Simulation summary

SrN2 (space group I4/mmm) by rev-vdW-DF2 (remark: without LO-TO splitting) -> highest-frequency Γ mode without LO–TO splitting 1496 1/cm